Calculated properties

Calculations on As on O's site in MgO in Fm-3m (neutral, 1 unpaired electron) with HSE06 yield a distance from As to Mg (the 6 nearest Mg) of 2.31 Å and a stretching force constant between As and Mg (the 6 nearest Mg) of 10.5 eV/Å².